{"compound": "AgCu2SbSe4", "space_group": "I-42m", "system": "neutral Ag-on-Se antisite defect, 32-atom cell, from the pure elements", "method": "HSE06", "remark": "doubtful: it includes the strain energy of another functional's geometry", "defect formation energy [eV]": 1.50}
{"compound": "Al6P3As2Sb", "space_group": "Cm", "system": "neutral As monovacancy (site 1 of 2), 36-atom cell, from the pure elements", "method": "PBEsol", "defect formation energy [eV]": 3.42}
{"compound": "Ta3Nb3AsP5", "space_group": "P1", "system": "neutral Ta monovacancy (next to 4 As and 2 P), 48-atom cell, from the pure elements", "method": "PET-OMAD-S (machine-learned potential)", "defect formation energy [eV]": 2.70}
{"compound": "PbCdSnS3", "space_group": "P3m1", "system": "neutral S-on-Pb antisite defect, 24-atom cell, from the pure elements", "method": "vdW-DF-C09", "remark": "doubtful: it includes the strain energy of another functional's geometry", "defect formation energy [eV]": 2.20}
{"compound": "Zr4FeCu3", "space_group": "P4/mmm", "system": "neutral Fe monovacancy, 32-atom cell, from the pure elements", "method": "PBEsol", "defect formation energy [eV]": 0.98}
{"compound": "Nb4Rh", "space_group": "R-3m", "system": "neutral C interstitial, 35-atom cell, Nb-rich", "method": "N12", "remark": "doubtful: it includes the strain energy of another functional's geometry", "defect formation energy [eV]": -0.26}
{"compound": "Mo2SSe2Te", "space_group": "P-6m2", "system": "neutral S monovacancy, 36-atom cell, from the pure elements", "method": "r²SCAN", "remark": "doubtful: it includes the strain energy of another functional's geometry", "defect formation energy [eV]": 3.41}
{"compound": "Ga6AlN7", "space_group": "Cm", "system": "neutral native N interstitial, 28-atom cell, from the pure elements", "method": "PBEsol", "defect formation energy [eV]": 4.41}
{"compound": "PH4Br", "space_group": "P4/nmm", "system": "neutral native H interstitial, 48-atom cell, from the pure elements", "method": "LDA", "remark": "doubtful: it includes the strain energy of another functional's geometry", "defect formation energy [eV]": 2.65}
{"compound": "CdAl2Te4", "space_group": "P-42m", "system": "neutral Al monovacancy, 28-atom cell, from the pure elements", "method": "LDA", "remark": "doubtful: it includes the strain energy of another functional's geometry", "defect formation energy [eV]": 2.76}
{"compound": "Ru3Co3Ge2Si4", "space_group": "Amm2", "system": "neutral Co-on-Ge antisite, 36-atom cell, from the pure elements", "method": "PET-OMat-S (machine-learned potential)", "defect formation energy [eV]": -0.44}
{"compound": "InNbO4", "space_group": "Pnc2", "system": "neutral native Nb interstitial, 24-atom cell, from the pure elements", "method": "PBEsol", "defect formation energy [eV]": 2.29}
{"compound": "Zr3ZnN", "space_group": "Cmcm", "system": "neutral Zr monovacancy (14-fold site), 30-atom cell, from the pure elements", "method": "r²SCAN", "defect formation energy [eV]": 3.69}
{"compound": "La2CoZnBi", "space_group": "P4/mmm", "system": "neutral Zn-on-Bi antisite defect, 30-atom cell, from the pure elements", "method": "PBEsol", "defect formation energy [eV]": 2.06}
{"compound": "LaRu2In2B", "space_group": "P4/mmm", "system": "neutral He interstitial defect, 24-atom cell, from the pure elements", "method": "HSE06", "remark": "doubtful: it includes the strain energy of another functional's geometry", "defect formation energy [eV]": 1.88}
{"compound": "SnPt2S4Se2", "space_group": "P3m1", "system": "neutral S monovacancy (site 3 of 4), 36-atom cell, from the pure elements", "method": "rVV10", "defect formation energy [eV]": 1.27}